Computed values

## hexafluorobutadiene adsorbed on bare C54-TiSi2(001), coverage 0.64 per nm², intact
r2SCAN+rVV10 results
remark: the thin slab distorts; the surface is metastable, as it has a lower form; at best metastable, as a reacted form is lower in r2SCAN+rVV10
shortest bond from adsorbate F to surface Ti: 2.10 Å
shortest bond from adsorbate C to surface Si: 2.00 Å
largest change in C-F bond length on adsorption: 0.219 Å
largest change in C-C bond length on adsorption: 0.189 Å

## atomic F adsorbed on TiN(111), with a full layer of NH in the places of the next N, coverage 1.08 per nm²
rev-vdW-DF2 results
remark: an idealized termination; a bond of the surface opens
shortest bond from adsorbate F to surface Ti: 1.80 Å

## XeF2/Ti(0001), clean surface, coverage 0.84 per nm², reacted: split into Xe (unbound) and 2 × F (on Ti), 2 Xe-F bonds opened
vdW-DF2 results
shortest bond from adsorbate F to surface Ti: 2.12 Å

## adsorbed SF4 on clean anatase-TiO2(101), coverage 0.86 per nm², reacted: split into SF3 (on O) and F (on Ti), 1 S-F bond opened
r2SCAN+rVV10 results
shortest bond from adsorbate F to surface Ti: 1.80 Å
shortest bond from adsorbate S to surface O: 1.75 Å